Crystal & Symmetry & System & Theory & Remark & Result \\
\hline
TiSi (titanium monosilicide) & Cmmm & (010) face, d$_{slab}$ = 10.3 Å & PBEsol & - & density of states within about 0.2 eV of the Fermi level 0.722 states/eV per atom \\
BaCo2As2 & I4/mmm & (101) surface, 11.1 Å film & WC & - & density of states within about 0.2 eV of the Fermi level 0.852 states/eV per atom \\
FeMn & P4/mmm & (101) surface, 11.9 Å film & LDA & doubtful & density of states within about 0.2 eV of the Fermi level 1.363 states/eV per atom \\
(100) TiIrSi$_2$ surface & Pmn2$_1$ & d$_{slab}$ = 3.9 Å & PBEsol & - & density of states within about 0.2 eV of the Fermi level 0.943 states/eV per atom \\
Li$_4$RhH$_4$ & I4/m & - & r2SCAN & - & density of states within about 0.2 eV of the Fermi level 0.127 states/eV per atom \\
(001) PdNiGeSi surface & P2$_1$/m & d$_{slab}$ = 12.0 Å & PBE & - & density of states within about 0.2 eV of the Fermi level 0.388 states/eV per atom \\
HfSeTe & P3m1 & - & r2SCAN & - & density of states within about 0.2 eV of the Fermi level 0.144 states/eV per atom \\
(11$\bar{2}$0) PdTeSe surface & P3m1 & d$_{slab}$ = 5.9 Å & LDA & - & density of states within about 0.2 eV of the Fermi level 0.331 states/eV per atom \\
Pt$_2$Se$_3$Te & P3m1 & - & PBE & - & density of states within about 0.2 eV of the Fermi level 0.288 states/eV per atom \\
(001) TiSi2-type titanium digermanide surface & - & d$_{slab}$ = 11.0 Å & PBE & - & density of states within about 0.2 eV of the Fermi level 0.756 states/eV per atom \\
Sc2CO & R-3m & (10-10) surface, 4.6 Å film & LDA & - & density of states within about 0.2 eV of the Fermi level 0.349 states/eV per atom \\
WSiC$_2$ & P3m1 & - & PBEsol & - & density of states within about 0.2 eV of the Fermi level 0.269 states/eV per atom; mean Fermi velocity 4.605 10⁵ m/s; shear modulus (Hill average) 110.8 GPa; Young's modulus (Hill average) 287.1 GPa; elastic constant C11 412.3 GPa; elastic constant C12 136.5 GPa \\
(010) TiMoSi$_2$ surface & P2$_1$/m & d$_{slab}$ = 4.0 Å & PBEsol & - & density of states within about 0.2 eV of the Fermi level 0.732 states/eV per atom \\
(11$\bar{2}$0) CoNiCu surface & P3m1 & d$_{slab}$ = 6.2 Å & PBEsol & - & density of states within about 0.2 eV of the Fermi level 1.144 states/eV per atom; spin polarisation near the Fermi level -69.86 %; largest spin moment on one atom 1.849 μB \\
(11$\bar{2}$0) TaWN$_2$ surface & P3m1 & d$_{slab}$ = 9.1 Å & PBEsol & - & density of states within about 0.2 eV of the Fermi level 0.422 states/eV per atom \\
VHfS4 & P2/m & sheet, 2 layers & r2SCAN+rVV10 & - & density of states within about 0.2 eV of the Fermi level 0.295 states/eV per atom; spin polarisation near the Fermi level 92.02 %; largest spin moment on one atom 1.130 μB \\
(100) CeFeCoGe$_2$ surface & I$\bar{4}$m2 & d$_{slab}$ = 4.0 Å & PBE & doubtful & density of states within about 0.2 eV of the Fermi level 0.979 states/eV per atom \\
LaAu & Cmcm & - & PBE & - & density of states within about 0.2 eV of the Fermi level 0.712 states/eV per atom; mean Fermi velocity 4.403 10⁵ m/s \\
nickeline (nickel monoarsenide) & P6$_3$/mmc & (10$\bar{1}$0) face, d$_{slab}$ = 12.5 Å & PBEsol & - & density of states within about 0.2 eV of the Fermi level 0.592 states/eV per atom \\
Cu$_3$Al$_2$ & - & (001)-oriented film, film thickness ca. 10 Å, Miller indices {103} in the underlying tetragonal lattice, Sn substitution at the outermost Al positions & r2SCAN & doubtful & density of states within about 0.2 eV of the Fermi level 0.285 states/eV per atom \\
CeSn3 & - & (111) film, about 8 Å thick, with La for the outermost Ce & PBEsol & - & density of states within about 0.2 eV of the Fermi level 1.014 states/eV per atom; spin polarisation near the Fermi level 50.57 %; largest spin moment on one atom 0.663 μB \\
Mn2PdNi & - & (110) film, about 8 Å thick (on the ordered crystal's own axes), with Co for the outermost Mn & PBE & - & density of states within about 0.2 eV of the Fermi level 1.034 states/eV per atom; spin polarisation near the Fermi level -69.20 %; largest spin moment on one atom 3.533 μB \\
TaNbRu2 & P4/mmm & - & PBE & - & density of states within about 0.2 eV of the Fermi level 0.867 states/eV per atom; mean Fermi velocity 3.973 10⁵ m/s; shear modulus (Hill average) 82.34 GPa; Young's modulus (Hill average) 221.1 GPa; elastic constant C11 397.4 GPa; elastic constant C12 138.8 GPa \\
NiPd & P$\bar{3}$m1 & - & PBE & - & density of states within about 0.2 eV of the Fermi level 1.986 states/eV per atom; mean Fermi velocity 1.970 10⁵ m/s; spin polarisation near the Fermi level -75.72 %; largest spin moment on one atom 0.817 μB \\
(10$\bar{1}$0) CrFeTe$_2$ surface & P$\bar{3}$m1 & d$_{slab}$ = 3.5 Å & PBEsol & doubtful & density of states within about 0.2 eV of the Fermi level 0.808 states/eV per atom \\
(110) AlFe$_2$Si surface & Fm$\bar{3}$m & d$_{slab}$ = 7.9 Å & LDA & doubtful & density of states within about 0.2 eV of the Fermi level 1.252 states/eV per atom \\
(100) TaNiAl$_2$ surface & I$\bar{4}$m2 & d$_{slab}$ = 5.7 Å & PBE & - & density of states within about 0.2 eV of the Fermi level 0.736 states/eV per atom \\
LiZn & - & (001)-oriented film, ~7 Å thick, outermost Li replaced by Cd & LDA & doubtful & density of states within about 0.2 eV of the Fermi level 0.324 states/eV per atom \\
(001) Pt2Mo-type VNi$_2$ surface & Immm & d$_{slab}$ = 3.8 Å & LDA & - & density of states within about 0.2 eV of the Fermi level 1.978 states/eV per atom \\
(100) TaVN surface & P4/nmm & d$_{slab}$ = 7.7 Å & PBE & - & density of states within about 0.2 eV of the Fermi level 0.795 states/eV per atom \\
WMoSi4 & Cmmm & (100) surface, 9.0 Å film & PBEsol & - & density of states within about 0.2 eV of the Fermi level 0.442 states/eV per atom \\
(100) NbTiO$_4$ surface & Cmmm & d$_{slab}$ = 6.7 Å & PBE & - & density of states within about 0.2 eV of the Fermi level 0.486 states/eV per atom \\